Calculated properties

InSbS3 [Pnma], Sn on Sb's site by DD-RSH-CAM (remark: further charges may be stable) → trap level E_t − E_v (1+/1−) 0.92 eV, trap depth E_c − E_t (1+/1−) 1.32 eV
rhombohedral La₆MoO₁₂ [R3̄], point defect C(O), at (0.04, 0.18, 0.89), Wyckoff 18f, defect E_form minimized over allowed chemical potentials by r²SCAN with HSE06 band edges → charge-state +4 formation energy (E_F at the VB maximum) -3.85 eV, charge-state +3 formation energy (E_F at the VB maximum) -2.77 eV, charge-state +2 formation energy (E_F at the VB maximum) -1.30 eV, charge-state +1 formation energy (E_F at the VB maximum) 1.25 eV, charge-state -1 formation energy (E_F at the VB maximum) 7.20 eV, charge-state -2 formation energy (E_F at the VB maximum) 9.04 eV
hexagonal Li₂O₂ [P6̄2m], point defect Hᵢ by r²SCAN with HSE06 band edges (remark: further charges may be stable) → unpaired electron count at charge 0 1, unpaired electron count at charge -1 0.00
monoclinic La₂GaN₃ [C2/c], point defect Zr(La), 8f site at (0.24, 0.21, 0.85) by r²SCAN with HSE06 band edges (remark: further charges may be stable) → free-to-bound emission linewidth at room temperature (hole capture in charge state 0) 0.37 eV
double perovskite Ba₂ZnMoO₆, point defect Co(Zn), at the chemical potential limit most favorable to the defect by r²SCAN with HSE06 band edges (remark: further charges may be stable) → E_form (E_F at midgap) -0.24 eV
zinc-blende Si₀.₅Ge₀.₅, P(Si)–Hᵢ complex, ordered alloy structure by DFT-r2SCAN (remark: P_Si–H_i(+2) can rearrange into a lower defect) → trap level E_t − E_v (2+/0) -0.09 eV
Mn2GeC [P63/mmc], (10-11) surface, ending in Mn over C by DFT-r2SCAN → WF 4.11 eV
rhombohedral LaAlO₃ [R3̄c], F(O)–V(O) complex by DFT-r2SCAN → lowest energy found at a separation of 5.37 Å relative to the nearest-neighbor pair (charge state +3) -0.15 eV
monoclinic CuGaTeSe [Cc], point defect Fe(Cu) by r²SCAN+rVV10 with HSE06 band edges → zero-phonon transition energy for electron capture by the q = +1 defect 0.74 eV, Franck–Condon shift for electron capture at charge +1 0.13 eV, mean phonon energy of the q → q − 1 electron-capture transition with q = +1 19 meV, lower bound on the HR factor for electron capture at charge +1 6.6, classical nonradiative multiphonon (NMP) barrier for electron capture in charge state +1 0.75 eV, peak emission energy E_em for electron capture at charge +1 (if radiative) 0.62 eV
tetragonal SrAu₂S₂ [I4₁/amd], point defect Auᵢ, at the chemical potential limit most favorable to the defect by r²SCAN+rVV10 with HSE06 band edges → E_form (E_F at midgap) 1.21 eV
GaAs, Mg(Ga)–Liᵢ complex by DFT-HSE06 → complex binding energy for E_F at the VBM (energy cost of separating the pair) 0.36 eV, complex binding energy for E_F at midgap (energy cost of separating the pair) 0.36 eV, complex binding energy for E_F at the CBM (energy cost of separating the pair) 0.36 eV, complex binding energy for neutral pair from neutral constituents (energy cost of separating the pair) 1.71 eV
(100)-oriented monoclinic TiSi₂O₆ surface [C2/c], terminated by a half layer of O over Si, a half layer of O and O, from the bulk band edges by DFT-HSE06 → valence band maximum below the vacuum level 9.37 eV
triclinic SrSbS₂F [P1̄] by r²SCAN+rVV10 → area-normalized exfoliation energy 22.6 meV/Å², exfoliation energy per atom 38 meV/atom, monolayer IP 5.81 eV, depth of the monolayer conduction band minimum below the vacuum level 3.92 eV
rock-salt BaSe, point defect La(Ba) by r²SCAN+rVV10 with HSE06 band edges → trap level E_t − E_v (1+/0) 2.77 eV, trap depth E_c − E_t (1+/0) 0.04 eV
(111)-oriented triclinic AgRhF₆ surface [P1̄], terminated by 0.5 F (out of AgRhF₂) over a half layer of F, a half layer of AgRhF₂, a half layer of F, 2 F, AgRhF₁.₅ (out of AgRhF₂) and 2 F by DFT-r2SCAN → surface formation energy 0.32 J/m2
orthorhombic Sr₂TbAlSe₅ [Cmc2₁], point defect F(Se), Wyckoff position 4a (0, 0.5, 0.91) by DFT-HSE06 (remark: 4f levels left out) → trap level E_t − E_v (1+/0) 2.42 eV, trap depth E_c − E_t (1+/0) 0.04 eV
clausthalite (PbSe), point defect Pb(Se) by r²SCAN+rVV10 with HSE06 band edges → trap level E_t − E_v (1+/0) 0.33 eV, trap depth E_c − E_t (1+/0) 0.39 eV, trap level E_t − E_v (0/1−) 0.49 eV, trap depth E_c − E_t (0/1−) 0.23 eV, trap level E_t − E_v (1−/2−) 0.50 eV, trap depth E_c − E_t (1−/2−) 0.22 eV
AlN, Hf(Al)–Si(Al) complex by PBE0 → trap level E_t − E_v (2+/1+) 4.71 eV, trap level E_t − E_v (1+/0) 5.03 eV, trap level E_t − E_v (0/1−) 5.30 eV
(112̄0)-oriented rhombohedral Mg₂FeNbO₆ surface [R3], terminated by O over O, O and Mg₂FeNb, from the bulk band edges by DFT-HSE06 → CBM depth below vacuum 3.98 eV
orthorhombic Mo₂C, single silicon impurity atom by DFT-r2SCAN (remark: it replaces Mo; with a chemical potential of -0.08 eV for the replaced atom) → solution energy E_sol (elemental solute reference) 1.88 eV
monoclinic Ca₃YV₄O₁₂ [Pm] by DFT-r2SCAN → mean atomic volume 10.8 A^3/atom
TeSeO4 [Cc], (150) surface, ending in Se over O by DFT-r2SCAN → surface formation energy 0.48 J/m2
monoclinic ordered Sc₀.₂₅Ga₀.₇₅N [Cm], point defect N(Ga), Wyckoff position 2a (0.5, 0, 0.49) by r²SCAN with HSE06 band edges (remark: further charges may be stable) → trap level E_t − E_v (2+/1+) 1.33 eV, trap depth E_c − E_t (2+/1+) 2.06 eV, trap level E_t − E_v (1+/0) 1.49 eV, trap depth E_c − E_t (1+/0) 1.90 eV, trap level E_t − E_v (0/1−) 2.40 eV, trap depth E_c − E_t (0/1−) 0.99 eV
(111̄)-oriented monoclinic BaPt₄As₆ surface [C2/c], terminated by a half layer of Ba over As, from the bulk band edges by DFT-r2SCAN → valence band maximum below the vacuum level 4.14 eV